Computed values

We ran HSE06 on Ir on Zn's site in wurtzite ZnO [P63mc] (net spin 0 μB at charge +3 and 1 μB at charge +2) and found that its trap level E<sub>t</sub> − E<sub>v</sub> (3+/2+) is 0.72 eV and its trap depth E<sub>c</sub> − E<sub>t</sub> (3+/2+) is 1.83 eV.

We ran ωB97M-V/SMD//B3LYP-D4 on the third intermediate in the aqueous cleavage of the Si-N bond of Si(NH2)F2-NHSiH3 (a cluster model of silicon nitride) by F⁻ with NH4⁺ (3 further explicit waters, etchant at 1 mol/L, its parts already together, associative path; at this point: adduct) and found that its Wiberg bond index of the Si–N bond to the leaving group is 0.61, its central Si atomic charge (IAO) is 1.88 e, its IAO atomic charge on the departing N atom is -1.15 e and its Wiberg bond index (WBI) for the new Si-O bond is 0.56.

When an O atom (neighbours Zn at 2.02 Å (which has 4 O), In at 2.05 Å (4 O), In at 2.07 Å (4 O); 2.67 Å from the defect) at an O vacancy (charge +1; the missing O was bonded to 2 In and 2 Zn; nearest metals Zn at 2.1 Å, In at 2.1 Å, Zn at 2.2 Å, In at 2.3 Å and Ga at 3.7 Å) in amorphous 5:1:6 indium-gallium-zinc oxide is calculated with HSE06 on r2SCAN geometries (remark: not checked against measurements; a learned potential made the glass; the structure isn't a minimum in HSE06; it may ionize in a larger cell; this form is never the stable one in HSE06), the ¹⁷O a<sub>iso</sub> is -100 MHz, the principal value of A(¹⁷O) with the smallest magnitude is -79.0 MHz, the principal value of A(¹⁷O) with the second-largest magnitude is -80.0 MHz and the largest-magnitude ¹⁷O A-tensor principal component is -142 MHz.

When N on O's site near the interface of amorphous Al2O3 on amorphous InGa3Zn2O8 (1.2 Å into the amorphous Al2O3 from interface 1, at a site bonded to 2 Al + 1 Ga) is calculated with HSE06 (remark: one site in one model; this method missed its lab check), the (0/-1) charge transition level above the VBM of amorphous InGa<sub>3</sub>Zn<sub>2</sub>O<sub>8</sub> is 1.99 eV, the (0/-1) charge transition level below the CBM of amorphous InGa<sub>3</sub>Zn<sub>2</sub>O<sub>8</sub> is 0.87 eV, the (0/-1) charge transition level above the VBM of amorphous Al<sub>2</sub>O<sub>3</sub> is 1.71 eV and the (0/-1) charge transition level below the CBM of amorphous Al<sub>2</sub>O<sub>3</sub> is 3.73 eV.

When an O atom (bonded to 1 In and 2 Ga; 2.29 Å from the defect) at interstitial H (charge -1; as a hydroxyl; nearest metals Ga at 2.4 Å, Ga at 2.7 Å, In at 2.7 Å, Ga at 2.8 Å and In at 3.2 Å) in amorphous In-Ga oxide (In:Ga = 1:5) is calculated with r2SCAN (remark: not checked against measurements; a learned potential made the glass; it may ionize in a larger cell; metals trap two of the electrons, and in HSE06 such forms are almost never as stable as charge +1; without the cell's charged background, about 0.2 eV higher per unit of positive charge; with the core hole its sign may differ), the initial-state O 1s core-level binding energy shift relative to the O average in the defect-free film is -0.07 eV and the initial-state O 1s core-level binding energy shift relative to the same atom in the defect-free structure is 0.01 eV.

We ran r2SCAN ΔSCF on an O atom (neighbours In at 2.03 Å (which has 4 O), In at 2.04 Å (4 O), In at 2.12 Å (6 O); 1.82 Å from the defect) at an O vacancy (charge +2; the missing O was bonded to 3 In and 1 Ga; nearest metals In at 2.3 Å, Ga at 2.4 Å, In at 2.5 Å, In at 3.2 Å and Ga at 3.5 Å) in a-InGaO (In:Ga = 2:1) (remark: not checked against measurements; a learned potential made the glass; without the cell's charged background, about 0.2 eV higher per unit of positive charge) and found that its oxygen 1s core-level binding energy minus its mean value in the film without defects is 0.65 eV.

We ran r2SCAN on missing O atom with Cl added, near the boundary of amorphous HfO<sub>2</sub> on amorphous SiO<sub>2</sub> (distance from interface 1 into the amorphous HfO<sub>2</sub>: 0.3 Å) (remark: one site in one model; not checked against measurements) and found that its E<sub>b</sub>(Cl) at constant q = +1 (vs. free Cl atom, E<sub>b</sub> > 0 means bound) is 4.45 eV, its E<sub>b</sub>(Cl) at constant q = 0 (vs. free Cl atom, E<sub>b</sub> > 0 means bound) is 2.00 eV and its binding energy of Cl relative to a free Cl atom (positive if bound), Fermi level at the CBM of amorphous HfO<sub>2</sub> is 4.41 eV.

When the gas-phase oxidative addition Ru(cod)(CO)2 + H2O → RuH(cod)(OH)(CO)2 (cod: 1,5-cyclooctadiene) is calculated with ωB97X-D3(BJ), the O–H distance in the product (broken bond) is 2.50 Å, the BO_Mayer(O–H) of the broken bond in the product is 0.00, the length of the newly formed Ru–O bond in the product is 2.09 Å, the product Mayer bond order for the newly created Ru–O bond is 0.73, the length of the newly formed Ru–H bond in the product is 1.58 Å and the product Mayer bond order for the newly created Ru–H bond is 0.89.

We ran B2GP-PLYP-D3(BJ)//ωB97X-D3(BJ) on the gas-phase electron-impact dissociative ionization Mn(SiH<sub>3</sub>)(CO)<sub>4</sub> + e⁻ → CO⁺ + Mn(SiH<sub>3</sub>)(CO)<sub>3</sub> + 2e⁻ (remark: not checked against measurements; the double hybrid and the other functionals disagree; a ground state's spin is unsure; spin-contaminated) and found that its 0 K thermochemical limit for the reaction is 16.68 eV.

We ran HISS on N added to a regular Si-Si bond near the interface of SiO<sub>2</sub> on Si-strained Si<sub>0.75</sub>Ge<sub>0.25</sub>(001) (in the Si<sub>0.75</sub>Ge<sub>0.25</sub>, 1.6 Å away from interface 1) (remark: one site in one model; a metastable level in HSE06; its rebonding leaves an atom further out short of a bond; the same calculation in HSE06 missed its lab check) and found that its E(0/-1) − E<sub>V</sub>, with E<sub>V</sub> of Si<sub>0.75</sub>Ge<sub>0.25</sub> is 0.69 eV.

When C<sub>2</sub>H<sub>2</sub> adsorbed on (110)-oriented, Al/Co-terminated CoAl after prior adsorption of 7.7 Al(CH<sub>3</sub>) per nm² (simulation cell of 0.91 nm² in the surface plane) is calculated with rev-vdW-DF2, the adsorption-induced work function shift Δφ is -0.18 eV and the harmonic ν<sub>max</sub> of the adsorbate is 2959 1/cm.

We ran r2SCAN+rVV10//rev-vdW-DF2 on SiH(CH<sub>3</sub>)<sub>3</sub>* on CH<sub>3</sub>-precovered Mo(110), 7.1 CH<sub>3</sub> nm⁻² (simulation cell of 1.12 nm² in the surface plane) (remark: the same calculation in rev-vdW-DF2 missed its lab check on clean surfaces; an adsorbed state may be short-lived; it may split as it lands) and found that its change in E<sub>ads</sub> with respect to the pristine surface (positive = less strongly bound) is 0.16 eV.

We ran r2SCAN+rVV10 on one Br atom on free-standing single-layer 1H-WS<sub>2</sub> with an opposite-face S divacancy of minimal separation (remark: barely checked against measurements) and found that its E<sub>b</sub> (most stable site, vs. free atom, positive when bound) is 2.65 eV, its formation energy at the deepest site with ½ Br<sub>2</sub> as reference is -1.50 eV and its lowest-energy-site energy relative to adsorption on the pristine layer is -1.97 eV.

When a complex of an interstitial vanadium atom and gold at a substitutional site in c-Si (charge 0, spin 1, about C3v symmetry, nucleus: Si with 3 Si at 2.32 to 2.33 Å and 1 Au at 2.34 Å, 4.92 Å from the atom with the most spin) is calculated with HSE06 (remark: the isotropic part lacks core polarization), the ²⁹Si A-tensor principal component of least magnitude is 10.6 MHz, the ²⁹Si principal hyperfine coupling constant (intermediate in magnitude) is 10.6 MHz and the silicon-29 hyperfine interaction along the principal axis of strongest coupling is 34.5 MHz.

When the reaction Sc* + WCl6(g) → [1 W in Sc's place, with 3 Cl adsorbed]* + ScCl3(g) at a top Sc atom (originally bonded to 5 O) on clean Sc<sub>2</sub>O<sub>3</sub>(111) surface of the bixbyite phase (lateral cell area of 1.67 nm²) is calculated with rev-vdW-DF2//r2SCAN+rVV10 (remark: not checked against measurements), the conversion-step reaction energy (negative = exothermic) is -4.69 eV.

When the calcium-beryllium pair (Ca<sub>Al</sub>–Be<sub>Al</sub>) in wurtzite AlN [No. 186] (lowest formation energy configuration for each q) is calculated with DD-r2SCAN (remark: the pair may not be bound; not checked against measurements), the algebraically smallest eigenvalue of P<sub>ij</sub>, the elastic dipole tensor, in the -2 charge state with E<sub>F</sub> at the valence-band edge (positive if the crystal expands) is -2.7 eV, the intermediate principal value of the elastic dipole tensor (positive = expansive) for charge state -2, Fermi level at the VBM is 21.6 eV and the highest elastic dipole principal value for the defect with charge -2, Fermi level at the top of the valence band (expansion positive) is 21.6 eV.

We ran r2SCAN+rVV10 on the reaction O-H* + In(acac)3 → O-In(acac)2* + Hacac (first ligand exchange) on hydroxylated rutile SnO2(110), with 4.7 terminal OH and 4.7 bridging OH per nm² (1.29 nm² cell) (remark: this method missed its lab check on barriers; crowded by its periodic images; sensitive to the slab's thickness; the saddle may be that of another motion) and found that its barrier height referenced to the adsorbed state is 0.21 eV, its E<sub>TS</sub> relative to separated reactants is -1.31 eV and its reverse barrier from an intermediate is 0.14 eV.

When HF-assisted peracetic acid oxidation of the Si–H bond in Si(SiH<sub>3</sub>)<sub>2</sub>(OH)-H in water (Si cluster model) (3 additional explicit water molecules, 1 M preassociated etchant, stepwise oxidation) is calculated with ωB97M-V/SMD//B3LYP-D4 (remark: this method missed its lab check), the gas-phase electronic contribution to the activation free energy at 25 °C is 51.6 kJ/mol, the contribution of implicit solvation to the free energy of activation at 25 °C is 1.1 kJ/mol, the ΔZPE term of the free-energy barrier ΔG‡ at 25 °C is -0.4 kJ/mol, the finite-temperature enthalpy correction to the Gibbs free energy barrier (without ZPVE) at 25 °C is -1.6 kJ/mol and the activation entropy term −TΔS‡ at 25 °C is 57.0 kJ/mol.

When germanium at the (11-21)[1-100] symmetric tilt grain boundary in hcp ruthenium (Γ = 1/0.84 atoms/nm²) is calculated with r2SCAN (remark: not checked against measurements; the host has moments that may be an artifact), the free-surface segregation energy, ΔE<sub>seg</sub>^FS, relative to substitutional solute in bulk Ru, with the solute where cleavage leaves it (negative = segregation favored) is -2.53 eV.

When the germanium-iron pair (Ge<sub>Ga</sub>–Fe<sub>Ga</sub>) in β-Ga<sub>2</sub>O<sub>3</sub> (charge 0, spin 2, on the Ga site with 4 O at a mean 1.84 Å and the Ga site with 6 O at a mean 2.00 Å, about C1 symmetry, nucleus: Ge with 4 O at 1.73 to 1.78 Å, part of the defect, 3.32 Å from the atom with the most spin) is calculated with HSE06 (remark: the isotropic part lacks core polarization), the ⁷³Ge A-tensor principal component with the smallest absolute value is -0.22 MHz, the ⁷³Ge hyperfine principal value A<sub>2</sub> (ordered by magnitude) is -0.35 MHz and the principal component of A(⁷³Ge) with the largest absolute value is -0.44 MHz.

When a free-standing (-111) film of 6 cation layers cut from monoclinic (P21/c) Hf0.5Zr0.5O2 (Hf and Zr in alternate planes, with 2 H2O taken up on each face per 44 Å² cell) is calculated with one-shot HSE06 on r2SCAN+rVV10 orbitals and geometries (remark: not checked against measurements; sensitive to the arrangement of H; the k-mesh can miss a band edge), the EA (bulk band edge, higher-vacuum-level surface) is 1.88 eV and the bulk-referenced electron affinity (lower-vacuum-level side) is 1.84 eV.

When the ligand transfer F* + Al(CH3)3 → CH3* + AlF(CH3)2, which hands CH3 to a top Hf atom (originally bonded to 6 F) on a-HfOF<sub>2</sub> (lateral cell area of 1.39 nm²) is calculated with RPBE//r2SCAN+rVV10 (remark: not checked against measurements; one site of one small amorphous model), the E<sub>ads</sub> before reaction (negative = bound) is 0.03 eV, the ΔE (separated reactants → separated products) is 0.33 eV, the reaction energy from the separated reactants to the adsorbed products, before desorption is -0.65 eV and the desorption energy (E<sub>des</sub>) of the gas-phase product is 0.98 eV.

When a Cl atom (in Cl2Mo; bonded to Mo; Cl-Mo 2.27 Å) of the adsorbed product of the step O-H* + (O)2MoCl3* → (O)3MoCl2* + HCl (earlier: MoCl5 binds at O-H and loses Cl as HCl, then the grafted group loses Cl as HCl to another O-H) on amorphous SiO<sub>2</sub> with 4.1 OH groups/nm² (surface coverage 0.69 nm⁻²) is calculated with HSE06 ΔSCF on r2SCAN+rVV10 geometries (remark: not checked against measurements; one small patch, and a learned potential made the glass; the surface is metastable, as it has a lower form; the product may have lower forms), the Cl 2p3/2 binding energy shift relative to Cl bonded to H in gas-phase HCl is -2.51 eV.

When Re at the coincidence-lattice interface between Cu(111) and Si-terminated 3C-SiC(111) (one impurity atom per 0.72 nm², near-coincidence match of 13:9 surface cells, in-plane rotation 13.9°, misfit accommodated by straining SiC -1.4% and -1.4%) is calculated with PBEsol (remark: the same calculation in r2SCAN missed its lab check; an idealized interface, with no sites tried inside the SiC; the conductor would break within itself first; includes a transfer of charge that parted faces wouldn't have), the Rice-Wang ΔW<sub>sep</sub> per solute, solute retained on the cleaved SiC surface (< 0 embrittling) is 1.08 eV.

We ran r2SCAN + Landauer transport on Mg at the grain boundary of a Σ3 (112)[1-10] symmetric tilt bicrystal of fcc Ir (substitutional solute on the Ir site, 1.38 atoms nm⁻²) (remark: this method missed its lab check on pure metals' clean boundaries; may not be converged) and found that its change in specific resistance relative to the clean grain boundary is 0.112 fΩ m², its areal resistance is 0.687 fΩ m², its mean electron reflection probability is 57.8 % and its Landauer conductance divided by cross-sectional area is 0.8415 ×10¹⁵ S/m².

We ran r2SCAN+rVV10 on single Cs atom on freestanding monolayer 1H-MoTe<sub>2</sub> with an O_Te substitutional defect in the upper face (in its adsorbed configuration, reached from the upper face) (remark: this method missed its lab check) and found that its atom height above the monolayer mid-plane is 3.92 Å.

When interstitial cadmium diffusion in V<sub>2</sub>N [No. 162] is calculated with r2SCAN (remark: not checked against measurements), the migration energy in the (001) plane is 1.92 eV, the activation energy for migration in three dimensions is 2.79 eV and the formation energy of the highest transition state for Cd migration, referenced to bulk Cd is 9.47 eV.

We ran r2SCAN+rVV10//rev-vdW-DF2 on the reaction Ti(CH3)2Cp2(g) + 11 AlH3(N(CH3)3)(g) → Al3Ti(s) + AlCp(g) + 7 AlH2(CH3)(g) + 11 N(CH3)3(g) + 9/2 H2(g) (remark: this method missed its lab check, putting depositions too far uphill) and found that its electronic energy of reaction is 5.84 eV, its Gibbs reaction energy at 200 °C, all gases at 1 bar each is -3.12 eV, its Gibbs reaction energy at 300 °C, all gases at 1 bar each is -4.91 eV and its Gibbs reaction energy at 400 °C, all gases at 1 bar each is -6.70 eV.

When the etch step (*Ge)(*GeH)2Ge(NH2) + HCl(g) → (*Ge)(*GeH)GeCl(NH2) + *GeH2 (HCl breaking the Ge-Ge chain bond) on H-Ge(110) surface with each top Ge atom singly terminated (periodic slab with a lateral area of 1.36 nm²) is calculated with transition-state theory on r2SCAN+rVV10 (remark: this method missed its lab check on barriers; a higher saddle may lie on the way), the common logarithm of the rate in s⁻¹ per empty site for crossing the barrier from the gas at 1 Torr and 25 °C is -19.8, the common logarithm of the rate in s⁻¹ per empty site for crossing the barrier from the gas at 1 Torr and 250 °C is -10.2 and the common logarithm of the rate in s⁻¹ per empty site for crossing the barrier from the gas at 1 Torr and 600 °C is -4.9.

When a vacant oxygen site in ZrSiO<sub>4</sub> [No. 141] (M<sub>tot</sub> = 1 μ_B at q = -1, M<sub>tot</sub> = 0 μ_B at q = -2, metastable state at q = -1) is calculated with HISS (remark: the spin is unsure; a lower electronic state was found; such values missed their lab check), the E<sub>rel</sub> (q = -1, from the q = -2 geometry) is 1.06 eV, the mean number of phonons emitted (Huang–Rhys factor) on relaxing in charge state -1 from the charge -2 geometry is 31, the effective vibrational energy ħΩ of the charge -1 state along the -1/-2 configuration coordinate is 28 meV, the E<sub>rel</sub> (q = -2, from the q = -1 geometry) is 1.05 eV, the mean number of phonons emitted (Huang–Rhys factor) on relaxing in charge state -2 from the charge -1 geometry is 27 and the effective vibrational energy ħΩ of the charge -2 state along the -1/-2 configuration coordinate is 31 meV.

We ran r2SCAN+rVV10 on a Mg atom (in C5H5Mg; bonded to 2 C, and to 3 N and Si of the surface) of reacted MgCp2 (split into C5H5Mg (on N and Si) and C5H5 (on Si)) on bare β-Si3N4(0001) (coverage 0.67 per nm²) (remark: the surface is metastable, as it has a lower form; other products may be lower) and found that its minimum Mg–C bond length is 2.46 Å, its Mg-C bond length (max) is 2.47 Å, its shortest Mg–N_surf bond distance is 2.05 Å, its length of the longest bond from magnesium to surface nitrogen is 2.36 Å, its adsorbate–surface Mg–Si bond length is 2.77 Å and its vertical offset Δz from the highest non-H atom of the pre-adsorption surface is -0.1 Å.

When surface-bound CO on the mixed Al/Ru-terminated (110) plane of RuAl (simulation cell of 1.01 nm² in the surface plane) is calculated with rev-vdW-DF2 (remark: not checked against measurements; a forced packing, past saturation), the adsorption energy per adsorbate averaged over the adlayer, 13.8 per square nanometre, negative if bound is -1.46 eV and the adsorption energy per adsorbate averaged over the adlayer, 15.8 per square nanometre, negative if bound is -1.09 eV.